When MgSe<sub>2</sub>Zn (R-3m) is calculated with SCAN+rVV10, the average electron effective mass is 0.23 mₑ.
We ran rSCAN on MoNb<sub>2</sub>Zn (P4/mmm) and found that its density of states within about 0.2 eV of the Fermi energy is 0.473 states/eV per atom.